{"compound": "Sc2InS", "space_group": "R-3m", "method": "MVS", "calculated energy gap [eV]": 0.00}
{"compound": "WNi3(100) surface", "space_group": "I4/mmm", "system": "7.1 Å slab", "method": "DFT-HSE06", "calculated energy gap [eV]": 0.00}
{"compound": "CaAuSb(10-10) surface", "space_group": "P63mc", "system": "4.0 Å slab", "method": "DFT-PBEsol", "remark": "doubtful: the gap is so narrow that the bands may be crossed or inverted", "calculated energy gap [eV]": 0.10}
{"compound": "HfZrTi6Mn4", "space_group": "I4/mmm", "method": "HISS", "calculated energy gap [eV]": 0.00}
{"compound": "Y2Ni2Se", "space_group": "R-3m", "method": "DFT-r2SCAN", "calculated energy gap [eV]": 0.00}
{"compound": "Hf2Ti4SiGeO16", "space_group": "Immm", "method": "PBEsol0", "calculated energy gap [eV]": 4.10}
{"compound": "Pb2HgS3", "space_group": "C2/m", "method": "DFT-PBEsol", "remark": "doubtful: the gap is so narrow that the bands may be crossed or inverted", "calculated energy gap [eV]": 0.14}
{"compound": "GaB4As5(100) surface", "space_group": "Imm2", "system": "6.9 Å slab", "method": "HISS", "calculated energy gap [eV]": 1.49}
{"compound": "Sr3Ca5(11-20) surface", "space_group": "R-3m", "system": "6.0 Å slab", "method": "DFT-PBEsol", "calculated energy gap [eV]": 0.00}
{"compound": "Ti2Ni(100) surface", "space_group": "I4/mcm", "system": "11.9 Å slab", "method": "DFT-HSE06", "calculated energy gap [eV]": 0.00}
{"compound": "Ag2MnAlS4", "space_group": "C2", "method": "DFT-PBEsol", "calculated energy gap [eV]": 0.00}
{"compound": "Ag2ClBr", "space_group": "Fmm2", "system": "(110) surface, 8.1 Å film", "method": "DFT (LDA)", "calculated energy gap [eV]": 1.90}